compound	symmetry	case	functional	remark	result
clean GaP(110) surface	-	etch step *GaCl2 + Cl2(g) → *GaCl2-Cl + Cl (on 1 P), where Cl is shared with Ga (Cl2 splitting its Cl-Cl bond; once the site has reacted with 2 Cl2), cell area 1.25 nm²	r2SCAN+rVV10	not checked against measurements; a barrierless path may exist; a higher saddle may lie on the way; a lower path may exist; the molecule first splits at other atoms; the saddle covers only a later part of the step	activation energy E_a referenced to the path's starting point 0.36 eV; saddle-point energy relative to the separated-reactant asymptote -3.11 eV
a-In2O3	-	O atom (bonded to 4 In; 3.20 Å from the defect) at interstitial H (charge -1; as a hydroxyl; nearest metals In at 2.5 Å, In at 2.6 Å, In at 2.6 Å, In at 2.7 Å and In at 3.0 Å)	LAK on r2SCAN geometries	such values missed their lab check; a learned potential made the glass; it may ionize in a larger cell; metals trap two of the electrons, and in HSE06 such forms are almost never as stable as charge +1; includes a lasting rearrangement of the glass	¹⁷O quadrupolar coupling constant C_Q 1.28 MHz
2H-aluminum nitride	-	W_Al center, charge +2, spin 1/2, about Cs symmetry, nucleus: Al with 4 N at 1.85 to 1.94 Å, 3.21 Å from the atom with the most spin, mean of 2 alike	r2SCAN on HSE06 geometries	the isotropic part lacks core polarization	isotropic ²⁷Al HFCC 26.1 MHz; axial part b of the aluminum-27 hyperfine interaction (A∥ = A_iso + 2b) 2.27 MHz
TiC (titanium monocarbide)	Fm-3m	dissolved Fe, element-rich limits at μ_i = μ_i(pure element) or where a vacancy formation energy reaches zero, other compounds neglected	optB86b-vdW on r2SCAN geometries	the same calculation in r2SCAN missed its lab check; this route is in doubt	equilibrium E_a for Ti-vacancy-assisted diffusion from the ground-state site, Ti-rich 10.58 eV; equilibrium activation energy Q for diffusion via C vacancies in the Ti-rich limit, measured from its lowest-energy site 3.14 eV; equilibrium activation energy Q for diffusion via Ti vacancies in the C-rich limit, measured from its lowest-energy site 9.72 eV; equilibrium E_a for C-vacancy-assisted diffusion from the ground-state site, C-rich 5.72 eV
SiO2(101) (α-cristobalite, single SiOH: 4.9 nm⁻²)	-	C atom (in a molecule with no bond to the surface; bonded to 3 H and Si; one of 3 alike) of intact adsorbed SiMe3(OH), 0.61 nm⁻² coverage	r2SCAN ΔSCF on r2SCAN+rVV10 geometries	its lab check passed, but had no case like this	E_B(C 1s) (adsorbate-free surface E_vac = 0, calibrated to one experimental line) 289.96 eV
amorphous Ga-Zn-O with Ga:Zn = 1:2	-	Zn atom (bonded to 4 O; 2.65 Å from the defect) at an O vacancy holding two H (charge +2; as one H on metal and a hydroxyl; the missing O was bonded to 4 Zn; nearest metals Zn at 1.8 Å, Zn at 1.9 Å, Zn at 2.1 Å, Zn at 2.4 Å and Zn at 3.4 Å)	r²SCAN	not checked against measurements; a learned potential made the glass; without the cell's charged background, about 0.2 eV higher per unit of positive charge; with the core hole its sign may differ	initial-state Zn 1s core-level shift (CLS) from the mean Zn binding energy in the defect-free film -0.01 eV; Zn 1s binding energy shift in the initial-state approximation, relative to the same atom without the defect 0.16 eV
Al(CH3)2* + CuCl* → Al(CH3)2Cl* + Cu* reaction on η2-phase CuAl(001) (Al/Cu-terminated, b < c < a)	-	-	harmonic transition-state theory on optB88-vdW//rev-vdW-DF2	the same calculation in rev-vdW-DF2 missed its lab check on barriers	log10 k_fwd (s⁻¹ per site, unit coverages) at 200 °C 9.6; log10 k_fwd (s⁻¹ per site, unit coverages) at 300 °C 10.2; log10 k_fwd (s⁻¹ per site, unit coverages) at 400 °C 10.6; log10 of the reverse rate coefficient in s⁻¹ per surface site at 300 °C, for unit coverages of the reacting species 10.4
clean Si(001)-(2×1) with a top layer of P	-	neutral S atom on Si's site, 2.36 nm² supercell	RPBE//r2SCAN+rVV10	r2SCAN+rVV10 missed its lab check; may include the trapping of the dopant's carrier; the dopant has lost some of that site's bonds	segregation energy to the 4th atomic layer from the 9th, between the dimer rows (negative = energetically favored) -0.05 eV
hafnon (hafnium orthosilicate)	-	F_O–Va_O complex, charge -2, spin 1/2, about Cs symmetry, nucleus: Si with 4 O at 1.64 to 1.70 Å, 2.74 Å from the atom with the most spin	PBEsol on HSE06 geometries	-	spin density integrated over the atom's Voronoi cell -0.007 electrons
a free-standing (-111) film of 6 cation layers cut from monoclinic (P21/c) Hf0.5Zr0.5O2	-	Hf and Zr in alternate planes, with 2 H2O taken up on each face, doped with 1 Si for Hf per 44 Å² cell, dopants in the second cation layer at the face with the higher vacuum level before doping	LDA on r2SCAN+rVV10 geometries	the same calculation in r2SCAN+rVV10 missed its lab check	dopant segregation energy referenced to the film's central layers (negative when segregation is favoured) -0.463 eV per Si
near-interface V_N in a pseudomorphic Al0.25Ga0.75N/GaN(0001) heterostructure	-	4.2 Å into the GaN from interface 1, the Ga face, (0001), of GaN against Al0.25Ga0.75N, total charge +2, reaction: H in the N vacancy → the vacancy + H on a nearby anion	r²SCAN	one path at one site in one model; the products have a lower arrangement; only H's modes are counted; not checked against measurements	zero-point energy correction to the forward activation energy, with hydrogen 0.010 eV; zero-point energy of the transition state minus that of the reactant state, with deuterium 0.007 eV; ΔZPE of the reverse barrier with hydrogen -0.157 eV; zero-point contribution to the barrier of the back reaction with deuterium -0.111 eV; ZPE correction to ΔE_rxn with ordinary hydrogen (protium) 0.166 eV; ΔZPE of reaction for D 0.118 eV
NbB2	P6/mmm	O migration by the interstitial mechanism, at the highest saddle for diffusion in three dimensions, O next to 2 B and 3 Nb	r²SCAN	the real crystal is probably full of vacancies, unlike this ideal one; rough, from a coarse k-mesh	relaxation volume 10.4 Å³
a shorted capacitor of wurtzite Al0.67Sc0.33N (0001) between Ti-ended TiN(111) electrodes	-	8 cation planes thick, ordered alloy with zigzag chains of the rarer cation, rock-salt TiN strained to fit the film, abrupt single-domain model, polarized from bottom to top, with one N vacancy in the layer of cation plane 3 from the bottom, one per 55 Å², neutral cell	LDA on r2SCAN+rVV10 geometries	not checked against measurements; the electrode is strained by up to 5.6%	vacancy formation energy E_f (N2 reference at 0 K, no correction) 4.87 eV
AuAl2	Fm-3m	V on Au's site	optB86b-vdW on r2SCAN geometries	not checked against measurements	heat of solution of vanadium (references: bulk V and bulk Au) 3.36 eV
amorphous In-Ga-O with In:Ga = 2:1	-	In atom (bonded to 5 O and 1 H; to 5 O without the defect; 1.88 Å from the defect) at an O vacancy holding two H (charge 0; as two H on metals; the missing O was bonded to 1 In and 2 Ga; nearest metals Ga at 2.0 Å, Ga at 2.1 Å, In at 2.4 Å, In at 2.9 Å and Ga at 3.6 Å)	LAK on r2SCAN geometries	such values missed their lab check, which had only other elements; a learned potential made the glass; the sign means little, as η is near 1	nuclear quadrupole interaction constant C_Q(¹¹⁵In) 193 MHz
hydrogenated a-SiCN containing 21 atom % H (Si46N32C26H28 supercell)	-	reaction Si-C + H2 → Si-H + H-C of one molecule with one Si-C bond, one 2.03 Å bond chosen for a low-energy saddle point, first shell 2 N + 2 C around the attacked Si and 4 Si around the leaving C, whose remaining bonds make angles of 112°, 121° and 131° with that bond	r2SCAN+rVV10	this method missed its lab check on reaction energies; the glass is a bond-switching model; this glass's gap and easiest reactions may be those of defects	Δ_rG at 25 °C and gas partial pressures of 1 bar each 0.21 eV; Δ_rG at 400 °C and gas partial pressures of 1 bar each 0.74 eV; Δ_rG at 900 °C and gas partial pressures of 1 bar each 1.46 eV
amorphous ZnSnO3	-	reaction Sn-O + H2 → Sn-H + H-O of one molecule with one Sn-O bond, at the bond with the lowest transition state found	rev-vdW-DF2 on r2SCAN+rVV10 geometries	barely checked against measurements; a learned potential made the glass; probably about 0.2 eV too low, to judge by coupled cluster on molecules; the search is unsure in glasses with a metal; reducing the cations instead may be far more favourable; the molecule may have easier ways to react; the attacked bond doesn't fully break; a higher saddle may lie on the way	E_act with respect to the molecule's most favorable state next to the bond 0.33 eV
the gas-phase protolysis SiH2I2 + (CH3)2NNH2 → SiH2INHN(CH3)2 + HI	-	-	transition-state theory with Eckart tunneling on PBE0-D3(BJ)//ωB97X-D3(BJ)	the same calculation in ωB97M-V missed its lab check on rates	log10 k_HPL at 100 °C (k in cm³/molecule/s) -15.6; log10 k_HPL at 200 °C (k in cm³/molecule/s) -15.5; log10 k_HPL at 300 °C (k in cm³/molecule/s) -15.4; log10 k_HPL at 400 °C (k in cm³/molecule/s) -15.4
anatase titania	I4_1/amd	Y_Ti–H_i complex, charge 0, C1 but nearly Cs symmetry, local vibrational mode: the 2nd highest of 2, a bend or wag of H across its bond to O	r²SCAN	-	kinetic energy distribution (KED) fraction for the H atom in the defect 0.79; modal KE fraction (O neighbour, 0.97 Å from defect H) 0.04; angle between the c axis and the displacement of the defect H atom 90 degrees
Mn(C11H12N)(CO)3 crystal	-	molecular crystal, space group P-1, Z = 2 in the primitive cell	r2SCAN-D4//rev-vdW-DF2	the same calculation in rev-vdW-DF2 missed its lab check on differences between like compounds	energy of sublimation in the static-lattice approximation 108.4 kJ mol⁻¹; latent heat of sublimation at 298 K 103.3 kJ mol⁻¹; D4 dispersion correction to the static sublimation energy 63.5 kJ mol⁻¹
product complex for the gas-phase protonolysis reaction Rh(CH2CHCH2)(CO)2 + PH3 → Rh(PH2)(CO)2 + CH3CHCH2	-	2S+1 = 1	ωB97M-V//ωB97X-D3(BJ)	not checked against measurements	enthalpy change from the free reactants at 298 K -35.6 kJ mol⁻¹
2H-MoS2 (P63/mmc) with a substitutional Zr_Mo density of 3.7×10²⁰ cm⁻³ (2% of the Mo sublattice)	-	periodically doped bulk layered solid, neutral dopants, cell held at the pristine r2SCAN+rVV10 size and shape, no spin-orbit interaction	r2SCAN on r2SCAN+rVV10 geometries	not checked against measurements; its carriers just fill a band of the ordered array, and might be free in a random alloy	dopant-induced shift of the lowest CBM sublevel 0.014 eV; unfolded spectral weight of the lowest component of the split conduction band minimum 82 %; ΔE of the second-lowest split CBM level (doped minus undoped) 0.066 eV; spectral weight of the second-lowest sublevel of the split CBM 15 %
bare InP(110)	-	band of the P-Si stretch of Si bonded to three C and P (one mode per cell) at the reacting site after the step SiMe3(NMe2) → SiMe3* + NMe2*, 1.5 nm² surface cell	r2SCAN+rVV10	not checked against measurements; the product may have lower forms	absolute IR intensity A per cell (E-field perpendicular to the surface) 8.5 km/mol
HfB2 (hafnium diboride)	P6/mmm	Fe_Hf center, element-rich limits at μ_i = μ_i(pure element) or where a vacancy formation energy reaches zero, other compounds neglected	r²SCAN	not checked against measurements; may not be converged with the cell's size	solution energy of Fe under Hf-rich conditions, relative to bulk Fe 3.84 eV; solution energy of Fe under B-rich conditions, relative to bulk Fe 0.63 eV